First-principles data

Calculations on a neutral Sb-on-In antisite (next to 4 Au, 3 In and 3 Sn) in Au4In4Sn3Sb [P1] (36-atom cell, from the pure elements) with PBEsol yield an E_f of 0.5 eV.
With SevenNet-0 (machine-learned potential), we obtain for neutral V_Sn (site 3 of 3) in ordered Sn0.5Ge0.5 [P-6m2, No. 187] (germanium-rich, 36 atoms/cell) an E_f of 1.3 eV.
Calculations on a neutral Ag-on-Sc antisite (4-fold site) in Sc6AgTe2 [P-62m] (27-atom cell, from the pure elements) with MACE-MPA-0 (machine-learned potential) yield an E_f of 0.4 eV.
With r2SCAN, we obtain for neutral W_Ta in TaW4Mo [P21/m, No. 11] (24-atom cell, μi = μi(pure element)) an E_f of 0.4 eV.
Calculations on neutral Se_Mo in ordered W0.5Mo0.5Se2 [R3m, No. 160] (24-atom cell, μi = μi(pure element)) with LDA (remark: doubtful: it includes the strain energy of another functional's geometry) yield an E_f of 4.9 eV.
With r2SCAN+D3(BJ)-ATM+SOC, we obtain for neutral Sb_P (site 4 of 5) in B6P5Sb [Cm, No. 8] (48-atom cell, μi = μi(pure element)) (remark: doubtful: it includes the strain energy of another functional's geometry) an E_f of 2.2 eV.
Calculations on a neutral Mg-on-Ag antisite (site 3 of 3) in MgAg3 [C2/m] (32-atom cell, Ag-rich) with r2SCAN yield an E_f of 0.4 eV.
With r2SCAN+D3(BJ), we obtain for neutral S_Mo (next to 5 S and 1 Se) in TiMo3S7Se [Pm, No. 6] (24-atom cell, μi = μi(pure element)) an E_f of 5.8 eV.
With PBEsol, we obtain for neutral V_Hf in Hf6Zr2N [Fm-3m, No. 225] (36-atom cell, μi = μi(pure element)) (remark: doubtful) an E_f of 2.8 eV.
Calculations on neutral H_i in LaCoC [P42/mmc, No. 131] (24-atom cell, μi = μi(pure element)) with optB86b-vdW (remark: doubtful: it includes the strain energy of another functional's geometry) yield an E_f of -0.5 eV.
Calculations on a neutral As vacancy (site 1 of 3) in InGa7P5As3 [Cm] (32-atom cell, from the pure elements) with LDA (remark: doubtful: it includes the strain energy of another functional's geometry) yield an E_f of 3.2 eV.
With r2SCAN, we obtain for neutral V_Ge (site 3 of 4) in ordered Sn0.125Ge0.625Si0.25 [Amm2, No. 38] (32-atom cell, μi = μi(pure element)) (remark: doubtful: a label or description may not fit the structure that was computed) an E_f of 1.5 eV.